Simulation summary

1. ordered Sn0.5Si2.5N4 (Pm): PET-OMAD-S+D3(BJ) (machine-learned potential) average volume per atom 11.1 Å3/atom
2. L21 NbCo2Al, (001) biaxial strain, ε = +0.8%: DFT-r2SCAN average volume per atom 13.2 Å3/atom
3. Ir6Cu3MgZn2 (Cmm2): DFT-PBEsol (remark: doubtful: it relaxed to a cell whose proportions differ from the given one's by over 8%) average volume per atom 13.6 Å3/atom
4. LaAu2ZnSn (F222): DFT-r2SCAN average volume per atom 22.5 Å3/atom
5. ordered Ba0.5Sr0.5O2 (Cmmm), (100) biaxial strain, ε = +0.5%: r²SCAN+D4 average volume per atom 15.4 Å3/atom
6. ordered Cd0.4Hg0.6Te (R3m): N12 average volume per atom 35.1 Å3/atom
7. rock-salt MgSe (Fm-3m): DFT (LDA) average volume per atom 19.6 Å3/atom
8. In2AlNAs2 (I-4m2): DFT-HSE06 average volume per atom 21.7 Å3/atom
9. Mg5InGa (P4/mmm): DFT-r2SCAN average volume per atom 22.4 Å3/atom
10. Ru2CuAl3 (P4/mmm): DFT-PBEsol average volume per atom 13.1 Å3/atom
11. Cs4BeBi2 (R-3m): DFT-HSE06 average volume per atom 53.3 Å3/atom
12. Fe2PtPd (P4/mmm): HISS (remark: doubtful: it relaxed to a cell whose proportions differ from the given one's by over 8%) average volume per atom 14.7 Å3/atom